Computed values

[r2SCAN meta-GGA] tetragonal Ag₄Ba₂Ga₃Zn (P4̄m2, No. 115): interband ε2 (0.5 eV) = 63, interband ε2 (0.75 eV) = 42, interband ε2 (1 eV) = 35, interband ε2 (1.25 eV) = 29, interband ε2 (1.5 eV) = 29, interband ε2 (2 eV) = 15
[r2SCAN meta-GGA] Ba2Pt3AgGe4 (P-4m2): interband ε2 (3 eV) = 6.6, interband ε2 (5 eV) = 6.8
[r2SCAN meta-GGA] tetragonal BaO₄RuSr (I4mm, No. 107): interband ε2 (0.5 eV) = 0.31, interband ε2 (0.75 eV) = 0.09, interband ε2 (1 eV) = 0.09, interband ε2 (1.25 eV) = 0.06, interband ε2 (1.5 eV) = 0.06, interband ε2 (2 eV) = 0.58
[r2SCAN meta-GGA] hexagonal Cd₂Tm (P6/mmm, No. 191): interband ε2 (0.5 eV) = 18, interband ε2 (0.75 eV) = 13, interband ε2 (1 eV) = 17, interband ε2 (1.25 eV) = 21, interband ε2 (1.5 eV) = 20, interband ε2 (2 eV) = 11
[r2SCAN meta-GGA] orthorhombic BaCuSi₃Sr (Fmmm, No. 69): interband ε2 (3 eV) = 14, interband ε2 (5 eV) = 7.3
[r2SCAN meta-GGA] Au8In2Ge (Immm): interband ε2 (3 eV) = 9.1, interband ε2 (5 eV) = 4.9
[r2SCAN+rVV10] tetragonal Ag₂CuSiTe₄ (I4̄, No. 82): interband ε2 (0.5 eV) = 20, interband ε2 (0.75 eV) = 9.3, interband ε2 (1 eV) = 4.7, interband ε2 (1.25 eV) = 2.8, interband ε2 (1.5 eV) = 1.3, interband ε2 (2 eV) = 3.9
[r2SCAN meta-GGA] RhPt2Au (R-3m): interband ε2 (3 eV) = 13, interband ε2 (5 eV) = 4.9
[r2SCAN meta-GGA] hexagonal Bi₂Hf₆Pt (P6̄2m, No. 189): interband ε2 (3 eV) = 14, interband ε2 (5 eV) = 11
[r2SCAN meta-GGA] TiAgIn2 (P4/mmm): interband ε2 (3 eV) = 26, interband ε2 (5 eV) = 5.2
[r2SCAN meta-GGA] orthorhombic Cu₂LaZn₁₀ (Fmmm, No. 69): interband ε2 (0.5 eV) = 114, interband ε2 (0.75 eV) = 66, interband ε2 (1 eV) = 41, interband ε2 (1.25 eV) = 34, interband ε2 (1.5 eV) = 31, interband ε2 (2 eV) = 31
[r2SCAN+rVV10] cubic Bi₄Ca₁₂N₃Se (Im3̄m, No. 229): interband ε2 (0.5 eV) = 11, interband ε2 (0.75 eV) = 1.4, interband ε2 (1 eV) = 1.7, interband ε2 (1.25 eV) = 2.1, interband ε2 (1.5 eV) = 0.84, interband ε2 (2 eV) = 2.1
[r2SCAN meta-GGA] D019 WIr3 (P63/mmc): interband ε2 (3 eV) = 36, interband ε2 (5 eV) = 14
[r2SCAN meta-GGA] monoclinic Ag₇Ca₃Zn₄ (C2/m, No. 12): interband ε2 (3 eV) = 3.4, interband ε2 (5 eV) = 4.0
[r2SCAN meta-GGA] orthorhombic AgMgZn₂ (Pmmn, No. 59): interband ε2 (3 eV) = 9.5, interband ε2 (5 eV) = 1.9
[r2SCAN meta-GGA] rhombohedral Mg₉Sr₂Y (R3̄m, No. 166): interband ε2 (0.5 eV) = 81, interband ε2 (0.75 eV) = 63, interband ε2 (1 eV) = 40, interband ε2 (1.25 eV) = 19, interband ε2 (1.5 eV) = 12, interband ε2 (2 eV) = 14